{"compound": "HgBe4I10", "space_group": "P1, triclinic", "method": "DD-RSH-CAM with spin-orbit coupling", "calculated band gap [eV]": 5.25}
{"compound": "CuBS2", "space_group": "P-4m2, tetragonal", "method": "r2SCAN", "net moment [μB per atom]": 0.00}
{"compound": "2H-SiC", "method": "r2SCAN+rVV10", "density [g/cm³]": 3.23, "energy above competing phases [meV/atom]": -319, "cohesive energy [eV/atom]": 6.58, "observed": "density 3.2 g/cm³ (2H wurtzite, single crystal, X-ray density, X-ray diffraction); SiC (phase not stated): cohesive energy 1230 kJ/mol"}
{"compound": "SrZnAl3", "space_group": "I4mm, tetragonal", "system": "spin-orbit: if heavy", "method": "phonons alone in r2SCAN, at 300 K", "phonon-limited resistivity at 300 K in r2SCAN, with any correction for spin-orbit coupling [μΩ cm]": 13.42, "mean free path of electrons at 300 K in r2SCAN, with any correction for spin-orbit coupling [nm]": 17.0}
{"compound": "LiAlTe2", "space_group": "I-42d", "method": "r2SCAN+rVV10", "volume [Å³ per atom]": 29.7}
{"compound": "RbNiO2", "space_group": "Pbca, orthorhombic", "method": "r2SCAN+U", "largest atomic moment [μB]": 1.80, "magnetisation [T]": 0.00, "lead of parallel spins over the best other order [meV per magnetic atom]": -223}
{"compound": "Sc2C", "space_group": "P-3m1, trigonal", "method": "rev-vdW-DF2", "density [g/cm³]": 3.19, "energy above competing phases [meV/atom]": 38, "states at Fermi level [per eV per atom]": 0.98}
{"compound": "BaAgCuSiSe4", "space_group": "Cc, monoclinic", "system": "temperature: 300", "method": "HSE06", "lattice thermal conductivity along c at 300 K by the Boltzmann equation in HSE06 [W/(m K)]": 0.64}
{"compound": "SrSe3", "space_group": "P-421m, tetragonal", "method": "HSE06", "calculated least direct gap [eV]": 2.04}
{"compound": "hexagonal YAlO3", "method": "r2SCAN", "static permittivity": 14.7, "observed": "YAlO3 (Pnma): static permittivity 15.7 (at microwave frequency)"}
{"compound": "Be5Te4S", "space_group": "Cc", "method": "r2SCAN+rVV10", "volume [Å³ per atom]": 20.6}
{"compound": "CaHf3Pt3CuSn3Sb", "space_group": "R3m", "system": "(10-14) surface", "method": "r2SCAN", "remark": "may be polar", "surface energy [J/m²]": 1.60}